Calculated properties

Sn2Ge3Si7 (space group #8), uniaxially strained by +1.5% along [001] by r²SCAN => longest distance from Si to its first shell of neighbours 2.538 Å, mean transverse strain -0.241 %
WMo2Si6 (tungsten molybdenum silicide) (space group #21), uniaxially strained by -1% along [100] by PBEsol => longest distance from Si to its first shell of neighbours 2.662 Å, mean transverse strain 0.196 %
Si2CGe (space group #6), uniaxially strained by +2.4% along [001] by PBEsol => longest distance from Si to its first shell of neighbours 2.401 Å
ZrTiSi2 (space group Pmn21), +1% biaxial strain in the (001) plane by PBEsol => longest distance from Si to its first shell of neighbours 2.929 Å, strain normal to the (001) plane -0.506 %
orthorhombic MgSiN2 (space group Pna21), -2% biaxial strain in the (100) plane by PBEsol => longest distance from Si to its first shell of neighbours 1.762 Å, strain normal to the (100) plane 1.520 %
TaWSi4 (tantalum tungsten silicide) (space group #12), uniaxially strained by -1.5% along [100] by PBE => longest distance from Si to its first shell of neighbours 2.714 Å, mean transverse strain 0.293 %
PtPdSi2 (platinum palladium silicide) (space group #9), +3% (010) biaxial strain by PBE => longest distance from Si to its first shell of neighbours 2.991 Å, strain normal to the (010) plane -2.710 %
SnGe3Si2N8 (space group Imm2) by PBEsol => longest distance from Si to its first shell of neighbours 1.966 Å
WSiC2 (space group #8), -0.8% (001) biaxial strain by r²SCAN => longest distance from Si to its first shell of neighbours 1.943 Å, strain normal to the (001) plane 0.433 %
Ti2CoPtSi2 (space group P21/m), +1.2% uniaxial strain along [100] by PBEsol => longest distance from Si to its first shell of neighbours 2.730 Å, mean transverse strain -0.339 %
CSi2 (space group #12), -1.6% (100) biaxial strain by PBE => longest distance from Si to its first shell of neighbours 1.933 Å, strain normal to the (100) plane 1.064 %
ordered Si0.1Ge0.9 (space group #44), -1% (100) biaxial strain by PBEsol => longest distance from Si to its first shell of neighbours 2.418 Å, strain normal to the (100) plane 0.499 %